B3LYP-D4/C-PCM with 12 explicit outer waters run on [Co(C₅H₇O₂)(OH)(H₂O)₃] in water, octahedral, quartet, ligand bound by 2 carbonyl O; ligand, in any protonation state: acetylacetonate finished: mean bond length from Co to the ligand's carbonyl O = 2.077 Å, mean bond length from Co to hydroxide = 2.031 Å, mean bond length from Co to water = 2.201 Å, number of hydrogen bonds donated to the outer waters = 6, number of hydrogen bonds accepted from the outer waters = 7
r²SCAN run on amorphous In-Ga-Zn oxide (In:Ga:Zn = 2:2:1), 13 non-hydroxyl O atoms (those within 4 Å of the defect) at interstitial H (charge +1; as a hydroxyl; nearest metals Ga at 2.5 Å, Zn at 2.6 Å, In at 2.8 Å, In at 2.8 Å and In at 3.0 Å) (remark: not checked against measurements; a learned potential made the glass; without the cell's charged background, about 0.2 eV higher per unit of positive charge) finished: mean initial-state O 1s binding-energy shift (relative to the same atoms without the defect) = 0.13 eV
r²SCAN run on a-InGaZnO₄ obtained at a quenching rate of 3 K ps⁻¹, In atom (bonded to 6 O; 3.62 Å from the defect) at interstitial H (charge -1; as H on metal; nearest metals Ga at 1.7 Å, Zn at 1.8 Å, Ga at 2.5 Å, In at 2.9 Å and In at 3.2 Å) (remark: such values missed their lab check, which had only other elements; a learned potential made the glass; usually not the lowest form at this charge) finished: quadrupole coupling C_Q of ¹¹⁵In = -230 MHz, field-gradient asymmetry η = 0.32
rev-vdW-DF2 run on otherwise H-covered Si(110), band of the Ge-H stretch of GeH bonded to two Ge and two Si (one mode per cell) at the reacting site after the step GeH3* → GeH* + H2(g) (at two bonded surface atoms (Ge-GeH3 and Ge-H)), 1.3 nm² cell (remark: not checked against measurements; the product may have lower forms) finished: infrared intensity (per cell, field normal to the surface) = 5.2 km/mol
a collision-limit estimate on PBE0-D3(BJ) run on gas-phase reaction WCl3(OH)3 → WCl3(OH)2 + OH (remark: not checked against measurements) finished: log10 of an upper bound on the high-pressure rate constant in s⁻¹ (200 °C) = -13.1, log10 of an upper bound on the high-pressure rate constant in s⁻¹ (300 °C) = -7.6, log10 of an upper bound on the high-pressure rate constant in s⁻¹ (400 °C) = -3.7
r2SCAN on HSE06 geometries run on monoclinic HfO₂ (P2₁/c), complex of a missing O atom and Sn incorporated on the Hf sublattice, charge +1, spin 1/2, on the O site with 3 Hf at a mean 2.08 Å, about C1 symmetry, nucleus: Sn with 6 O at 2.07 to 2.33 Å, part of the defect and with the most spin (remark: this charge is never the stable one; the isotropic part lacks core polarization) finished: isotropic ¹¹⁹Sn hyperfine coupling a = -12010 MHz, axial ¹¹⁹Sn hyperfine coupling b (A∥ = a + 2b) = -172 MHz
transition-state theory on r2SCAN+rVV10 (no better than guessing on published processes) run on bare W(110) surface versus an amorphous Si₃N₄ surface with 4.3 NH₂ per nm² and 4.3 NH per nm², initial uptake of WCl5 after the inhibitor (dimethylamino)trimethylsilane (100 Pa; a layer with a one-molecule gap in each cell wherever it stays), precursor partial pressure 10 Pa (remark: this method missed its lab check on sticking probabilities; first steps on ideal surfaces, not a film's selectivity; one patch of a glass that a learned potential made; the slab has a lower form; this approach missed its lab check on selectivity; uptake on W(110) may be too high) finished: log10 of the uptake rate on W(110) over that on Si3N4 (250 °C) = 0.0, log10 of the uptake rate on W(110) over that on Si3N4 (400 °C) = 0.0, log10 of the uptake rate on W(110) over that on Si3N4 (550 °C) = 0.0
r2SCAN + SOC run on ZrRhGa (P6̄2m), relaxed using the r2SCAN functional finished: product ρλ of resistivity and mean free path (constant mean free path, along a) = 27.3 ×10⁻¹⁶ Ω m², product ρλ of resistivity and mean free path (constant mean free path, along c) = 10.9 ×10⁻¹⁶ Ω m², product ρλ of resistivity and mean free path (constant mean free path, from the conductivity's mean over directions) = 18.2 ×10⁻¹⁶ Ω m²
scalar-relativistic r2SCAN run on isolated neutral Li–Al diatomic system, lowest electronic state located, positive if the negative end points away from Al finished: dipole moment (1.2 Å apart) = -1.62 D, dipole moment (1.3 Å apart) = -1.68 D, dipole moment (1.4 Å apart) = -1.74 D, dipole moment (1.5 Å apart) = -1.82 D, dipole moment (1.6 Å apart) = -1.94 D, dipole moment (1.8 Å apart) = -2.32 D
RPBE//rev-vdW-DF2 run on surface reaction Al(CH₃)₂Cl(ads) + TaCl₅(ads) → Al(CH₃)₂Cl₂(ads) + TaCl₄(ads) on Al-terminated Al₃Ta(110) (remark: further bonds break past the saddle) finished: activation barrier from the separately adsorbed reactants = 0.82 eV
ωB97M-V//ωB97X-D3(BJ) run on the gas-phase protolysis SiH(CH3)3 + HCOOH → Si(CH3)3(OCHO) + H2 finished: reaction enthalpy at 298 K = -99.2 kJ/mol, Gibbs energy of reaction at 100 °C and 1 bar = -84.1 kJ/mol, Gibbs energy of reaction at 200 °C and 1 bar = -80.2 kJ/mol, Gibbs energy of reaction at 300 °C and 1 bar = -76.6 kJ/mol, Gibbs energy of reaction at 400 °C and 1 bar = -73.3 kJ/mol
optB88-vdW//rev-vdW-DF2 run on splitting of chemisorbed SiICH₃ into adsorbed SiCH₃ and an iodine adatom on Si-terminated C54-type TiSi₂(111) (remark: not checked against measurements) finished: reaction energy (each species adsorbed separately) = -0.04 eV
r2SCAN+rVV10 run on a-SiO₂ (4.1 OH/nm²), reaction HexSH → C6H13S* + H* (by S-H scission, opening one of the surface's Si-O bonds; HexSH = hexanethiol), lateral cell area: 1.45 nm² (remark: one patch of a glass that a learned potential made; the saddle covers only part of the step; the slab has a lower form) finished: H-O distance at the transition state (a bond that the reaction forms) = 1.20 Å, S-Si distance at the transition state (a bond that the reaction forms) = 2.31 Å, S-H distance at the transition state (a bond that the reaction breaks) = 1.64 Å, O-Si distance at the transition state (a bond that the reaction breaks) = 1.85 Å, lower bound on the transition state's imaginary frequency = 953 cm-1
rev-vdW-DF2 run on reaction Ti(NH3)CpCl2* → TiCpCl2* + NH3* on N/Ti-terminated TiN(100) (remark: this method missed its lab check) finished: activation barrier from the adsorbed reactant = 0.05 eV
LAK on r2SCAN geometries run on amorphous InGaZnO_x (In/Ga/Zn molar ratio 10/1/1), In atom (bonded to 4 O; 2.97 Å from the defect) at interstitial H (charge -1; as a hydroxyl; nearest metals Zn at 2.5 Å, In at 2.6 Å, In at 2.6 Å, In at 3.0 Å and In at 3.3 Å) (remark: such values missed their lab check, which had only other elements; a learned potential made the glass; it may ionize in a larger cell; metals trap two of the electrons, and in HSE06 such forms are almost never as stable as charge +1) finished: quadrupole coupling C_Q of ¹¹⁵In = -258 MHz
r2SCAN+rVV10 run on amorphous Al2O3, reaction Al-O + H2S → Al-SH + H-O of one molecule with one Al-O bond, at one 1.75 Å bond picked as typical, with the attacked Al bonded to 4 O, and the leaving O to 3 Al at angles of 123° and 132° to the bond (remark: this method missed its lab check on reaction energies; a learned potential made the glass; other bonds change too; the search is unsure in glasses with a metal; the attacked bond doesn't fully break) finished: reaction energy (from the free gas and the empty glass, negative if favourable) = 3.09 eV
HSE06 + Boltzmann transport with a constant mean free path run on SrPdIn₂ (Cmcm), r²SCAN geometry, a < c < b setting (remark: the same calculation in r2SCAN missed its lab check) finished: ordinary weak-field Hall coefficient at 295 K (negative if electron-like) (field along a) = -4.02 ×10⁻¹⁰ m³/C, ordinary weak-field Hall coefficient at 295 K (negative if electron-like) (field along b) = 5.75 ×10⁻¹⁰ m³/C, ordinary weak-field Hall coefficient at 295 K (negative if electron-like) (field along c) = 2.03 ×10⁻¹⁰ m³/C, ordinary weak-field Hall coefficient at 295 K (negative if electron-like) (averaged over directions) = 1.25 ×10⁻¹⁰ m³/C
r²SCAN run on Cu (Fm3̄m), pair of substitutional Ta and Cl atoms on the Cu sublattice, 2.48 Å pair in a 108-site cell, parent sites 2.53 Å apart, 4 host atoms common to both first shells finished: shortest Cl-Cu distance = 2.54 Å, displacement of Cl off the lattice site = 0.06 Å
optB88-vdW//r2SCAN+rVV10 run on H-terminated Ge(100)-(2×1), one H per surface dimer atom, PH3 adsorbed, lateral cell area: 1.28 nm² (remark: not checked against measurements) finished: molecular adsorption energy (negative if bound) = -0.27 eV
DD-PBE0 on HSE06 geometries run on 4H-SiC, complex of a missing Si atom and O incorporated on the C sublattice, 4H polytype, charge -1, spin 1/2, on the hexagonal site of C and the quasi-cubic site of Si, about C1 symmetry, nucleus: Si with 4 C at 1.83 to 1.90 Å, 1.83 Å from the atom with the most spin (remark: the isotropic part lacks core polarization) finished: isotropic ²⁹Si hyperfine coupling a = 27.6 MHz, axial ²⁹Si hyperfine coupling b (A∥ = a + 2b) = 0.81 MHz
HSE06 (relaxed in HSE06) + transition-state theory with r2SCAN prefactors run on V_O in a-Ga-Zn-O (Ga:Zn = 2:1), 168-atom cell, configuration 3 (remark: a learned potential made the glass; not checked against measurements) finished: log10 of the defect's diffusivity in cm²/s (at 100 °C, Fermi level at the conduction band minimum, with trapping at charge 0) = -27.8, log10 of the defect's diffusivity in cm²/s (at 200 °C, Fermi level at the conduction band minimum, with trapping at charge 0) = -21.9, log10 of the defect's diffusivity in cm²/s (at 300 °C, Fermi level at the conduction band minimum, with trapping at charge 0) = -18.1, log10 of the defect's diffusivity in cm²/s (at 400 °C, Fermi level at the conduction band minimum, with trapping at charge 0) = -15.4
LAK on r2SCAN geometries run on amorphous In-Ga oxide (In:Ga = 1:5), In atom (neighbours O at 2.09, 2.12, 2.18, 2.23 and 2.28 Å; nearest metal Ga at 3.13 Å; 6.49 Å from the defect) at an O vacancy holding one H (charge 0; as H on metal; the missing O was bonded to 3 Ga; nearest metals Ga at 1.7 Å, Ga at 1.8 Å, Ga at 2.2 Å, Ga at 3.4 Å and Ga at 3.5 Å) (remark: a learned potential made the glass; it may ionize in a larger cell; this form is never the stable one in HSE06) finished: net s spin on the atom (in its PAW sphere) = 0.006 electrons, net p spin on the atom (in its PAW sphere) = 0.000 electrons, net d spin on the atom (in its PAW sphere) = 0.000 electrons
LDA run on P42/nmc tetragonal HfO₂, Mg on 3.12% of cation sites, compensating O vacancies on 1.56% of O sites, epitaxially strained to the (001) plane of the polar phase at +1% biaxial strain, in its own lowest-energy orientation, single Hf₃₁MgO₆₃ SQS (remark: not checked against measurements; the tetragonal cell is distorted, and is tetragonal only on average) finished: mean optical permittivity = 5.05
r²SCAN run on hcp Ru (P6₃/mmc) (remark: not checked against measurements) finished: share of the projected density of states at the Fermi level (Ru s orbitals) = 4 %, share of the projected density of states at the Fermi level (Ru p orbitals) = 3 %, share of the projected density of states at the Fermi level (Ru d orbitals) = 93 %